First-principles data

Crystal; Symmetry; System; Method; Remark; Result
amorphous InGaZnO4 with one added Sb atom; -; in charge state +5, mean value across supercells; r²SCAN; a learned potential made the glass; "Bader atomic charge of Sb at the migration starting point 3.03 e; M_tot (initial state of migration) 0 μ_B; nearest-neighbour distance of Sb in the initial state of migration 1.94 Å; distortion energy of the amorphous matrix in the initial state of migration 9.91 eV"
osmium; P6_3/mmc; freestanding NW (wire axis ∥ [2-1-10], D = 1.23 nm), longitudinal transport at 300 K, 23 atoms per period; PBEsol on rescaled r2SCAN geometries; "not checked against measurements; functionals differ widely on its moments; its moments gain little, and may vanish with more k-points"; "Sharvin conductance 21.1 G₀; Sharvin conductance per unit area 1.40 ×10¹⁵ S/m²; bulk-normalized ballistic conductance per area 1.18; conductivity ratio σ/σ_bulk assuming equal, constant relaxation times 0.736"
amorphous InGaZnO4; -; "Ga atom (bonded to 4 O; 2.96 Å from the defect) at an O vacancy (charge +2; the missing O was bonded to 2 In and 1 Zn; nearest metals In at 2.2 Å, Ga at 2.4 Å, Zn at 2.7 Å, Ga at 3.0 Å and In at 3.0 Å)"; HSE06 on r2SCAN geometries; "such values missed their lab check; a learned potential made the glass"; ⁷¹Ga quadrupole coupling constant (C_Q) 7.5 MHz
SiCl2SiCl3 adsorbed on Co/Si-terminated CoSi2(110); -; -; r2SCAN+rVV10//rev-vdW-DF2; the same calculation in rev-vdW-DF2 missed its lab check; formation energy relative to HCl(g), SiH4(g) and H2(g) -5.69 eV
aq. reaction producing SiHF(OH)(GeH3) + GeH4 from SiHF(GeH3)2 + H2O; -; 1 M in pure H2O, no dissociation, no explicit solvent waters; PBE0-D3(BJ)/SMD//B3LYP-D4; checked against only a few measurements; free-energy change ΔG from reactants to products at 25 °C -80.4 kJ/mol
RhF5* + AlH3F* -> RhHF5* + AlH2F* on Al/Rh-terminated RhAl (110); -; -; harmonic transition-state theory on r2SCAN+rVV10//rev-vdW-DF2; "the same calculation in rev-vdW-DF2 missed its lab check on barriers; the surface itself rearranges; only an estimate, as no saddle converged; further bonds break past the saddle"; 300 °C reverse rate constant per site at unit coverages, log10(k/s⁻¹) 13.1
In-Ga-Zn oxide (amorphous, 1:3:6 metal atomic ratio); -; "O atom (bonded to 2 Ga and 1 Zn; 2.79 Å from the defect) at an O vacancy holding two H (charge 0; as two H on metals; the missing O was bonded to 1 Ga and 3 Zn; nearest metals Zn at 2.0 Å, Zn at 2.1 Å, Ga at 2.6 Å, Zn at 2.8 Å and Zn at 3.3 Å)"; r²SCAN; "such values missed their lab check; a learned potential made the glass"; "nuclear quadrupole coupling constant C_Q of ¹⁷O 5.29 MHz; electric-field-gradient (EFG) asymmetry η 0.48"
single Cu adatom on the W(110) surface whose outermost layer is one-quarter Co; -; -; GGA-PBEsol; the added element's arrangement is assumed; "adatom–Co bond length (shortest) at the most stable site 2.33 Å; height h at the preferred adsorption site, above the top atom of the clean surface 1.57 Å; Bader charge at the lowest-energy site -0.22 e; absolute value of the Hirshfeld-projected spin moment on the adatom, most stable site 0.00 μ_B"
In-Ga-Zn oxide (amorphous, 2:1:1 metal atomic ratio); -; nearest metal to an H on metal at interstitial H (charge -1); HSE06 ΔSCF on r2SCAN geometries; "not checked against measurements; a learned potential made the glass; without the cell's charged background, about 0.2 eV higher per unit of positive charge; some sites include a lasting rearrangement of the glass; most sites probably have a lower form"; maximum ΔE_B(Zn 2p) over 10 Zn-occupied sites, referenced to the mean for Zn in the defect-free film 0.27 eV
pristine (111) facet of Ag; -; ordered monolayer of the carboxylic acid C9H18O2 (R-COOH → RCOO* + ½ H2, R = octyl); rev-vdW-DF2; "not checked against measurements; a small difference, which magnifies errors"; "reaction energy per additional molecule as coverage goes from 3.97 to 4.63 nm⁻² (negative if favourable) -0.7 eV; reaction energy per additional molecule as coverage goes from 4.63 to 5.56 nm⁻² (negative if favourable) -1.2 eV"
a-SiO2 with a surface OH coverage of 4.1 per nm²; -; "reaction O-H* + Ru(EtCp)2 → O-Ru(EtCp)* + EtCpH (Ru(EtCp)2 = bis(ethylcyclopentadienyl)ruthenium) at a full inhibitor layer of tris(dimethylamino)(methyl)silane (bound by SiMe(NMe2)3 + H* → SiC5H15N2* + C2H7N; 1.4 per nm²), less one molecule per cell,, 1.45 nm² periodic slab model"; r2SCAN+rVV10; "one patch of a glass that a learned potential made; the slab has a lower form"; "Bader charge on the reacting O atom in the transition state -1.45 e; Bader charge on the reacting H atom in the transition state 0.47 e; Bader charge on the reacting Ru atom in the transition state 0.74 e; Bader charge on the reacting C atom in the transition state -0.20 e"
gaseous ZrCp2I2; -; -; PBE0-D3(BJ); -; "permanent dipole moment 5.31 D; HOMO energy, E_HOMO -6.61 eV; calculated HOMO-LUMO energy gap 4.30 eV; zero-point vibrational energy (ZPVE) 450.6 kJ/mol; S° at T = 298 K 499 J/(mol K); harmonic wavenumber of the strongest infrared band 833 cm^-1"
gas-phase dissociative ionization e⁻ + IrCp(NH3) → IrCp⁺ + NH3 + 2 e⁻; -; -; PBE0-D3(BJ)//ωB97X-D3(BJ); not checked against measurements; minimum energy thermochemically required for the reaction at 0 K 8.05 eV
thermal ALD of NiSi2 on Si-terminated NiSi2(111) from Ni(acac)2, then SiH4, then H2; -; doses: 10 Pa for 2 s then 100 Pa for 10 s then 100 Pa for 10 s, with 5 s purges, acac: acetylacetonate; a mean-field microkinetic model on rev-vdW-DF2 (worse than guessing on published processes); "this model missed its lab check; the model has no sink for the precursor's carbon, so any that stays limits growth; saturation is unsure, as dense layers rebuild the surface; no growth of NiSi2, with solid SiO2 favoured; that may be false, as this functional puts deposition too far uphill; not yet steady"; "net number of Ni atoms deposited per unit area per cycle at 100 °C 0.0062 atoms/nm²; net number of Si atoms deposited per unit area per cycle at 100 °C 0.00 atoms/nm²; net number of Ni atoms deposited per unit area per cycle at 200 °C 0.00 atoms/nm²; net number of Si atoms deposited per unit area per cycle at 200 °C 0.032 atoms/nm²; net number of Ni atoms deposited per unit area per cycle at 300 °C 0.00 atoms/nm²; net number of Si atoms deposited per unit area per cycle at 300 °C 0.00 atoms/nm²"
NiAl(110) (clean surface); -; "surface Al atom (bonded to 6 Ni and 3 Al, and to F of the adsorbate; 0.2 Å above the adsorbate-free surface's top heavy atom; one of 4 alike) beside intact adsorbed MoF6, adsorbed at a surface density of 1.08 × 10¹⁴ per cm²"; r2SCAN ΔSCF on r2SCAN+rVV10 geometries; "its lab check passed, but had no case like this; partly dissociated, with a bond stretched by over 18%"; "binding energy offset of the aluminum 2p3/2 photoemission peak from the substrate's own peak 0.42 eV; initial-state term of ΔE_B(Al 2p3/2) relative to the substrate line 0.42 eV; ΔBE_final(Al 2p3/2) vs. substrate peak 0.00 eV"
bare GaAs(110); -; "surface Ga atom (bonded to 3 As, and to O of the adsorbate; 0.5 Å below the adsorbate-free surface's top heavy atom) beside intact adsorbed EtOH, coverage 0.74 per nm²"; PBEsol ΔSCF on r2SCAN+rVV10 geometries; "its lab check passed, but had no case like this; its calibration, in a metal, may not carry over"; Ga 2p3/2 binding energy (referenced to the vacuum level of the adsorbate-free surface, calibrated to one measured line) 1121.82 eV
B–N bond scission in aqueous B(OH)2-NHSiH3, a molecular model of SiBN, by H2O with the aid of H3PO4; -; associative pathway, 3 additional explicit waters, etchant concentration 1 mol/L; PBE0-D3(BJ)/SMD//B3LYP-D4; this method missed its lab check; "Gibbs free energy of the reactant complex relative to the separated reactants at 25 °C 17.5 kJ/mol; Gibbs free energy change at 25 °C from the separated reactants to transition state 1 (B-O bond-forming step) 59.8 kJ/mol; Gibbs free energy of the first intermediate (adduct) relative to the separated reactants at 25 °C 22.2 kJ/mol; G(INT2, adduct) − G(separated reactants) at 25 °C 11.8 kJ/mol; free energy at 25 °C of the third activated complex (cleavage of the B-N bond) with the separated reactants taken as zero 26.0 kJ/mol; Gibbs free energy of the product complex relative to the separated reactants at 25 °C -25.1 kJ/mol"
amorphous Si3N4 with surface densities of 4.3 NH2 and 4.3 NH per nm²; -; "reaction [C5HF6O2]* + RuO4 → [C5HF6O2]O2RuO2* at a full inhibitor layer of hexafluoroacetylacetone (enol) (bound by Hhfac + NH2* → C5HO2F6* + NH3; 1.7 per nm²), 1.16 nm² periodic slab model"; r2SCAN+rVV10; "not checked against measurements; its edge-sharing tetrahedra may be unusually reactive; its electronic state is in doubt; one patch of a glass that a learned potential made; the slab has a lower form"; final-state energy with products adsorbed, relative to reactants at infinite separation -1.17 eV
monoclinic zirconium oxide; -; Ga hopping between interstitial positions, path: the lowest for long-range travel within one plane, charge +3; r²SCAN; not checked against measurements; migration barrier 2.29 eV
gaseous Mo(NtBu)2Br; -; name: bromobis(tert-butylimido)molybdenum; ωB97M-V//ωB97X-D3(BJ); -; "E(cation//cation) − E(cation//neutral) -0.46 eV; anion relaxation energy (E_relaxed − E_neutral geometry) -0.15 eV"
wurtzite Al0.67Sc0.33N doped with Ge (12.5% of cation sites), charge-compensated by cation vacancies (4.17% of cation sites); -; cell relaxed to zero stress, single Al24Sc16Ge6N48 SQS, all units switched together via the layered hexagonal phase; HSE06 on r2SCAN+rVV10 geometries; -; calculated bandgap (at the transition state) 3.06 eV
Pt4 cluster adsorbed on the bare (100) surface of distorted cubic TaN; -; unreacted with the surface; RPBE; "the same calculation in r2SCAN+rVV10 missed its lab check; rests on an intact structure that is metastable against reacting with the surface; a soft, vacancy-free slab, unlike the real crystal"; energy of the heaped or upright form less the flat-lying form 1.79 eV
CH3Cl adsorbed on Si-terminated TiSi(210) (axes b < c < a); -; -; rev-vdW-DF2; -; "ΔZPE of adsorption 0.03 eV; adsorbate net charge from Bader charge analysis -0.05 e; work function shift on adsorption at 1 adsorbate per 0.97 nm² -0.67 eV; highest harmonic wavenumber of the adsorbate 3085 cm^-1"
HfO2 (Pca2₁) doped with Zr at 75% of the cation sublattice; -; zero pressure, single Zr24Hf8O64 SQS realization, uniform (no nucleation or domain walls) switching via Pbcm with through-plane O displacement past the cations; r²SCAN; "the same calculation in r2SCAN+rVV10 missed its lab check; real films switch at far lower fields"; "intrinsic E_c from the steepest slope of the path (forward) 15.4 MV/cm; intrinsic coercive field from the maximum slope of the switching path, backward 15.5 MV/cm"